{"compound": "Ca5In2Sb6", "space_group": "Pbam", "method": "DFT (r2SCAN)", "magnetic moment [μB per atom]": 0.0}
{"compound": "Ba2SeS3", "space_group": "P1, #1", "method": "r2SCAN+rVV10", "magnetic moment [μB per atom]": 0.0}
{"compound": "AlSi3As", "space_group": "Cc, #9", "method": "r2SCAN+rVV10", "magnetic moment [μB per atom]": 0.0}
{"compound": "La2MgGe2", "space_group": "P4/mbm, #127", "method": "r2SCAN+rVV10", "magnetic moment [μB per atom]": 0.0}